DFT results

Crystal, Space group, Functional, Result, lab value
LiZnI7, P1, "r2SCAN, of the electrons alone", index of refraction (n) 2.215, -
ScCN2H(CN2), Cm, "r2SCAN, of the electrons alone, at long wavelengths", index of refraction (n) 1.968; birefringence 0.768, -
Ti2O3F2, Cmmm, "r2SCAN, of the electrons alone, at long wavelengths", index of refraction (n) 2.153; birefringence 0.568, -
Hf2N2Se, Immm, "r2SCAN, of the electrons alone, at long wavelengths", index of refraction (n) 2.733; birefringence 0.460, -
CaMg2SbN, P4/mmm, "r2SCAN, of the electrons alone, at long wavelengths", index of refraction (n) 3.547; birefringence 0.071, -
Ho9Ti6TaO28, R-3m, "r2SCAN, of the electrons alone, at long wavelengths", index of refraction (n) 2.250; birefringence 0.084, -
BaZnPF, P4/nmm, "r2SCAN, of the electrons alone, at long wavelengths", index of refraction (n) 2.528; birefringence 0.589, -
berlinite (AlPO4), P3121, "r2SCAN, of the electrons alone, at long wavelengths", index of refraction (n) 1.524; birefringence 0.009, "refractive index = 1.529 (berlinite, hexagonal, at 589 nm)"